Calculated properties

rhombohedral RbK2LaCl6 in R3, +4.5% uniaxial deformation along [0001], cell otherwise fixed | DFT (PBEsol) (remark: without LO-TO splitting) | highest-frequency Γ mode without LO–TO splitting: 238 cm^-1